compound  system  method  remark  E_seg relative to a substitutional site in bulk CuAl2 (negative if bound) [eV]
Sn_Al at the Al-terminated θ-CuAl2(001)/TiN(001) coincidence interface  substituting for Al 1.6 Å from the interface plane, one solute atom per 0.72 nm², matched at 1:4 surface cells, rotated by 0°, TiN strained by 0.3% and 0.3%  r2SCAN  not checked against measurements; an idealized interface, with no sites tried inside the TiN; the solute relaxes over 1 Å off that site  0.16
Ta substituting for Al at the (112)[1-10] symmetric tilt grain boundary in θ-CuAl2  substituting for Al 2.8 Å from the boundary plane, one solute atom per 0.83 nm²  r2SCAN  not checked against measurements  -0.34
Mn in place of Al at the coincident-lattice interface between the Al-terminated (001) face of θ-CuAl2 and the Ta-terminated (0001) face of WC-type TaN  substituting on the most open Al site, one solute atom per 1.08 nm², matched at 3:15 surface cells, rotated by 15°, TaN strained by 0.1% and -3.7%  r2SCAN  not checked against measurements; an idealized interface, with no sites tried inside the TaN  -0.15